{"formula": "wurtzite AlN", "sg": "P63mc", "case": "interstitial Ti, charge +2, 2 unpaired electrons", "xc": "HSE06", "d(Ti–N) to the closest N atom [Å]": 2.00, "spring constant for stretching between titanium and the closest nitrogen atom [eV/Å²]": 11.4, "interatomic distance r(Ti–N) to the 2nd through 3rd closest N atoms [Å]": 2.16, "Ti–N stretching force constant for the 2nd to 3rd nearest N atoms [eV/Å²]": 6.3, "4th to 5th shortest Ti–N interatomic distance [Å]": 2.25, "Ti–N stretching force constant for the 4th to 5th nearest N atoms [eV/Å²]": 3.3}
{"formula": "amorphous oxide with a metal composition of In:Ga:Zn = 3:1:2", "case": "O atom (bonded to 1 In, 1 Ga and 2 Zn; 2.83 Å from the defect) at an O vacancy with one H 3.6 Å away (charge -1; as H on metal; the missing O was bonded to 3 In and 1 Ga; the metals nearest to the vacant site are Zn at 1.5 Å, Ga at 1.6 Å, In at 2.5 Å, Zn at 2.8 Å and Zn at 3.5 Å)", "xc": "HSE06 on r2SCAN geometries", "remark": "such values missed their lab check; a learned potential made the glass; it may ionize in a larger cell; metals trap two of the electrons, and in HSE06 such forms are almost never as stable as charge +1", "¹⁷O C_Q [MHz]": -2.21}
{"formula": "clean Pt(111)", "case": "Mo atom (in C5MoO5; bonded to 4 C and O, and to 2 Pt of the surface) of reacted Mo(CO)6 (split into C5MoO5 (on Pt) and CO (on Pt)), coverage 0.94 per nm²", "xc": "r2SCAN ΔSCF on r2SCAN+rVV10 geometries", "remark": "its lab check passed, but had no case like this; its calibration, in a metal, may not carry over; other products may be lower; less sure for a transition metal in a compound", "Mo 3d5/2 core-level binding energy (CLBE, Fermi-level reference, aligned to one measured peak) [eV]": 227.72}
{"formula": "amorphous In-Ga-Zn oxide (In:Ga:Zn = 5:1:6)", "case": "O atom (of a hydroxyl; neighbours In at 2.24 Å (which has 6 O), In at 2.25 Å (5 O), Zn at 2.27 Å (5 O); H at 0.970 Å; 0.97 Å from the defect) at interstitial H (charge +1; as a hydroxyl; nearest metals In at 2.6 Å, In at 2.6 Å, Zn at 2.7 Å, Zn at 2.7 Å and In at 3.0 Å)", "xc": "LAK ΔSCF on r2SCAN geometries", "remark": "a learned potential made the glass; without the cell's charged background, about 0.2 eV higher per unit of positive charge", "O 1s core-level shift (CLS) from the mean O binding energy in the pristine film [eV]": 1.48}
{"formula": "clean Ir(111)", "case": "O atom (in CH2O; bonded to C, and to 2 Ir of the surface) of the adsorbed product of the step OMe* → H2C=O* + H* (earlier: OMe is adsorbed alone), coverage 0.98 per nm²", "xc": "r2SCAN ΔSCF on r2SCAN+rVV10 geometries", "remark": "the product may have lower forms", "O 1s core-level binding energy (CLBE, Fermi-level reference, aligned to one measured peak) [eV]": 530.47}
{"formula": "bare β-Si3N4 (0001) surface", "case": "O atom (in C5MoO5; bonded to C, and to Si of the surface; O-C 1.27 Å, O-surface Si 1.84 Å) of reacted Mo(CO)6 (split into C5MoO5 (on N and Si) and CO (on N and Si)), coverage 0.67 per nm²", "xc": "HSE06 ΔSCF on r2SCAN+rVV10 geometries", "remark": "not checked against measurements; the surface is metastable, as it has a lower form; other products may be lower", "core-level O 1s binding-energy shift relative to O bonded to C in gaseous hexacarbonylmolybdenum [eV]": -1.46}
{"formula": "gas-phase dissociative electron attachment e⁻ + MoO2(NH2)(iPr-amd) → MoO2(NH2)⁻ + iPr-amd", "case": "iPr-amd: N,N'-diisopropylacetamidinato", "xc": "PBE0-D3(BJ)//ωB97X-D3(BJ)", "remark": "not checked against measurements", "0 K thermochemical threshold energy [eV]": 2.29}
{"formula": "reaction Sc(Me-amd)Cp2* → Sc(CH3NC(CH3)NCH2)Cp2* + H* on Al/Sc-terminated Al3Sc(111) precovered with 3.4 C2H5 per nm²", "case": "2.03 nm² cell, Me-amd: N,N'-dimethylacetamidinate", "xc": "optB88-vdW//rev-vdW-DF2", "remark": "the same calculation in rev-vdW-DF2 missed its lab check on clean surfaces' barriers; it binds differently on the clean surface", "difference in gas-referenced transition-state energy between the covered and clean surfaces (covered − clean) [eV]": 0.30}
{"formula": "bare Nb(110)", "case": "ordered monolayer of the carboxylic acid C7H6O2 (R-COOH → RCOO* + ½ H2, R = phenyl), 3.72 molecules per nm², 2 per cell", "xc": "rev-vdW-DF2", "remark": "a carboxylate has bent over, and binds through its carbon too", "average number of molecule–surface bonds [per molecule]": 8, "average length of the bonds between the molecule's oxygen and surface niobium [Å]": 2.22, "average length of the bonds between the molecule's carbon and surface niobium [Å]": 2.50}
{"formula": "Zn on Si's site near the interface of amorphous SiO2 on amorphous InGaZnO4", "case": "0.8 Å into the amorphous SiO2 from interface 2, at a site bonded to 4 O", "xc": "HISS", "remark": "one site in one model; includes a wider rearrangement of the stack; involves a charge at which the stack's own anions bond to each other; not converged with the cell's size; the same calculation in HSE06 missed its lab check", "U_eff = E(q+1) + E(q−1) − 2E(q) at q = -1 [eV]": -0.29}
{"formula": "Bi monomer on bare TaC(100)", "xc": "RPBE", "remark": "the same calculation in r2SCAN+rVV10 missed its lab check on barriers", "adatom migration barrier for hopping in the most favourable direction [eV]": 0.742}
{"formula": "HfS2 (P-3m1) with N replacing 1.04% of the S atoms, i.e. 3.1×10²⁰ N atoms per cm³", "case": "bulk layered crystal, periodic array of neutral dopants, at the undoped r2SCAN+rVV10 lattice, no spin-orbit coupling", "xc": "LAK on r2SCAN+rVV10 geometries", "remark": "the same calculation in HSE06 missed its lab check", "rigid-band optical mass of the undoped host at the same hole density [mₑ]": 0.835, "unscreened plasma energy Ep for an equal density of holes in the frozen band structure of the undoped crystal [eV]": 0.716}
{"formula": "SiH3SiH2* on Mo3Si(110) (Si-terminated) with 8.9 Cl per nm² pre-adsorbed", "case": "1.35 nm² cell", "xc": "rev-vdW-DF2", "remark": "this method missed its lab check on clean surfaces; the layer rearranges into a higher form than its reference, and a lower one may exist", "formation energy with SiH4(g) and H2(g) as reference states [eV]": 0.64}
{"formula": "a-HfO2/a-In3GaZn2O8 stack", "case": "O atom (bonded to 1 Zn at 1.95 Å and 2 Hf at 2.09 to 2.16 Å; 3.1 Å from the defect's centre; 0.2 Å into the amorphous HfO2 from the interface) at interstitial O (charge -2; 0.8 Å into the amorphous In3GaZn2O8 from the interface) in a stack", "xc": "HSE06 ΔSCF", "remark": "atoms' shifts narrowly missed their lab check; one small model of the interface; includes a wider rearrangement of the stack", "O 1s CLS vs. mean BE inside defect-free a-HfO2 [eV]": -0.29}
{"formula": "baddeleyite (zirconium dioxide)", "case": "Zr-site Ag (Ag(Zr)), charge 0, spin 1/2, about C1 symmetry, nucleus: Zr with 7 O at 2.06 to 2.25 Å, 4.76 Å from the atom with the most spin", "xc": "PBEsol on HSE06 geometries", "remark": "a lower, rearranged state exists", "e²qQ/h (⁹¹Zr) [MHz]": -31.9, "Voronoi atomic spin population ρ [electrons]": 0.002}
{"formula": "exchange reaction Hf(CH3O)4(g) + Zn(C2H5)2(g) → Hf(C2H5)(CH3O)3(g) + Zn(C2H5)(CH3O)(g)", "xc": "collision-limit rate theory on ωB97M-V//ωB97X-D3(BJ)", "remark": "not checked against measurements; no saddle was found, and the real rate may be far lower", "upper bound on log10(k∞/cm³ molecule⁻¹ s⁻¹) at 100 °C": -23.2, "upper bound on log10(k∞/cm³ molecule⁻¹ s⁻¹) at 200 °C": -19.9, "upper bound on log10(k∞/cm³ molecule⁻¹ s⁻¹) at 300 °C": -17.8, "upper bound on log10(k∞/cm³ molecule⁻¹ s⁻¹) at 400 °C": -16.3}